r²SCAN+rVV10 run on clean (001) surface of germanium with 2×1 periodicity, neutral Se atom on Ge's site, 1.28 nm² cell (remark: includes a rearrangement of the surface; the dopant has lost some of that site's bonds) finished: mean Se–host bond length at a layer-4 site under a dimer row = 2.43 Å